First-principles data

crystal, system, theory, remark, one third of the trace of the static dielectric tensor at fixed strain, lowest eigenvalue of the clamped static dielectric tensor, intermediate principal component of the static permittivity tensor (clamped), largest principal static ε_r at constant strain
"tetragonal P42/nmc ZrO2 with Si and Sn substituting 6.25% and 6.25% of the cations, respectively", "stress-free, one quasi-random Zr28Si2Sn2O64 cell", DFT-r2SCAN, "the same calculation in r2SCAN+rVV10 missed its lab check; the tetragonal cell is distorted, and is tetragonal only on average; the cell is held, and may deform if free", 39.6, 18.4, 45.6, 54.7